Simulation summary

| compound | symmetry | method | result |
|---|---|---|---|
| Hf3Zr3CuSb2 | P-62m | DFT (r2SCAN) | states at the Fermi level per eV per atom of its element (Hf 5d) 0.85; states at the Fermi level per eV per atom of its element (Zr 4d) 1.25; states at the Fermi level per eV per atom of its element (Cu 3d) 0.34; states at the Fermi level per eV per atom of its element (Sb 5s) 0.013; states at the Fermi level per eV per atom of its element (Sb 5p) 0.096 |
| Ba3PdAu | Amm2 | DFT (r2SCAN) | states at the Fermi level per eV per atom of its element (Ba 5d) 0.82; states at the Fermi level per eV per atom of its element (Pd 4d) 0.060; states at the Fermi level per eV per atom of its element (Au 5d) 0.029 |
| La5Ag4Zn | P4/mmm | DFT (r2SCAN) | wavelength (dip in reflectance) 600 nm; reflectance (dip in reflectance) 53 % |
| AgAuI6 | P-1 | r2SCAN+rVV10 | energy above hull 36 meV/atom; cohesive energy 2.03 eV/atom; density 5.48 g/cm³; formation energy with spin-orbit coupling -0.063 eV/atom |
| KYCu2P2 | P-3m1 | DFT (r2SCAN) | field gradient Vzz (Cu) 10.1 ×10²¹ V/m²; field gradient's asymmetry (Cu) 0.00; quadrupole coupling size (Cu) 53.9 MHz; highest NQR line (Cu) 26.9 MHz; field gradient Vzz (P) -1.43 ×10²¹ V/m²; field gradient's asymmetry (P) 0.00 |
| KBaCrO4 | Pnma | r2SCAN+U shifted to the HSE06 gap | refractive index at 589 nm (along a) 1.93; refractive index at 589 nm (along b) 1.98; refractive index at 589 nm (along c) 1.92 |
| Ta3Rh4In | Pmma | DFT (r2SCAN) | mean Bader basin volume (Ta) 13.8 Å³; mean Bader basin volume (Rh) 17.6 Å³; mean Bader basin volume (In) 15.1 Å³ |
| Rb3LuP2 | Ibam | r2SCAN+rVV10 | hole mass (along c) 0.51 m_e; hole mass (along a) 0.89 m_e; hole mass (along b) 5.8 m_e |